DFT results

Calculations on Heusler LuAu2In with r²SCAN yield a first-neighbor distance r(Au–In) of 2.97 Å and a first-neighbor distance r(Lu–Au) of 2.97 Å.

Calculations on EuPb3 (Pm-3m) with r²SCAN yield a first-neighbor distance r(Eu–Pb) of 3.49 Å.

With r2SCAN+rVV10, we obtain for HgTi2Se4 (#12) a first-neighbor distance r(Ti–Se) of 2.54 Å and a first-neighbor distance r(Hg–Se) of 3.46 Å.

Calculations on Bi2NiCoO6 (#14) with r2SCAN+U yield a first-neighbor distance r(Co–O) of 1.92 Å, a first-neighbor distance r(Ni–O) of 2.04 Å and a first-neighbor distance r(Bi–O) of 2.24 Å.

Calculations on Ca3USc2As6 (#12) with r²SCAN yield a first-neighbor distance r(U–As) of 2.75 Å, a first-neighbor distance r(Sc–As) of 2.79 Å and a first-neighbor distance r(Ca–As) of 2.98 Å.

With r²SCAN, we obtain for Li2LaAtO6 (#148) a first-neighbor distance r(Li–O) of 1.97 Å, a first-neighbor distance r(At–O) of 1.99 Å and a first-neighbor distance r(La–O) of 2.43 Å.

Calculations on Ca2Ir2InAl3 (#8) with r²SCAN yield a first-neighbor distance r(Ir–Al) of 2.49 Å, a first-neighbor distance r(Ir–In) of 2.72 Å and a first-neighbor distance r(Ca–Ir) of 2.87 Å.

With r²SCAN, we obtain for TaW2Mo5 (#139) a Mo–Mo nearest-neighbor distance of 2.75 Å, a first-neighbor distance r(Ta–Mo) of 2.75 Å and a first-neighbor distance r(W–Mo) of 2.75 Å.